La6BO6N3 in Cmcm by r²SCAN + SOC (remark: The undoped crystal's own electrons and holes change the coefficient by 10 μV/K or more up to 10¹⁸ per cm³ at 900 K, and the second set's often at heavier doping and lower temperature too. Those values hang on the gap, and on giving electrons and holes the same relaxation time. r2SCAN usually makes a gap too narrow. HSE06 gives these bands a gap of 2.02 eV) -> intrinsic conductivity per unit relaxation time (σ/τ) at T = 900 K 0.0019 ×10¹⁸ per Ω m s